DFT results

1. BaAuZnGe₂ (space group I4mm): MACE-MPA-0 (machine-learned potential) elastic stiffness coefficient c44 31.51 GPa, ν (Hill average) 0.316, longitudinal wave speed cL in a polycrystal 3.387 km/s, transverse wave speed cT in a polycrystalline solid 1.757 km/s, Debye temperature from elastic wave velocities 205.2 K
2. BaCaAu₂P₂ (space group P3̄m1): DFT-HSE06 elastic stiffness coefficient c44 32.98 GPa, ν (Hill average) 0.255, longitudinal wave speed cL in a polycrystal 4.017 km/s, transverse wave speed cT in a polycrystalline solid 2.303 km/s, Debye temperature from elastic wave velocities 267.4 K
3. Y₃AuCu₂ (space group P4/mmm): PET-MAD-S 1.6 (machine-learned potential) elastic stiffness coefficient c44 31.95 GPa, ν (Hill average) 0.310, longitudinal wave speed cL in a polycrystal 3.933 km/s, transverse wave speed cT in a polycrystalline solid 2.065 km/s, Debye temperature from elastic wave velocities 246.9 K
4. WPtRh (space group P4/nmm): PET-OMat-S (machine-learned potential) elastic stiffness coefficient c44 93.09 GPa, ν (Hill average) 0.322, longitudinal wave speed cL in a polycrystal 4.636 km/s, transverse wave speed cT in a polycrystalline solid 2.375 km/s, Debye temperature from elastic wave velocities 319.2 K